Simulation summary

ordered CaSn₀.₅Ge₀.₅Cl₄ in P1̄, No. 2
functional: HSE06
remark: doubtful: it includes the strain energy of another functional's geometry
energy of mixing from CaSnCl4 and CaGeCl4 in the C2/m structure: 2.570 meV/atom